{"formula": "Sn2SiPTe2", "sg": "P-4m2", "xc": "r2SCAN+rVV10", "crystallographic density Dx [g cm⁻³]": 6.144, "nearest-neighbor distance averaged over all atoms [Å]": 2.901, "a-axis lattice constant [Å]": 3.762, "c-axis lattice parameter [Å]": 10.53, "avg. NN distance at the Sn site (8 neighbors) [Å]": 3.025}
{"formula": "Sc2Fe2CSn2", "sg": "C2/m", "case": "no spin", "xc": "MVS", "average DOS within approximately ±0.4 eV of the Fermi level [states/eV per atom]": 0.759}
{"formula": "Ga2Te3", "sg": "I41md", "xc": "r2SCAN meta-GGA", "cell volume per atom [A^3/atom]": 36}
{"formula": "Rh4Sb4SeS3", "sg": "R3", "xc": "DFT-LDA", "theoretical direct gap Eg,dir [eV]": 1.104}